{"compound": "CoLa4Mg", "space_group": "No. 216", "method": "OFR2", "near-Fermi-level density of states (DOS, window half-width ≈ 0.4 eV) [states/eV per atom]": 1.151}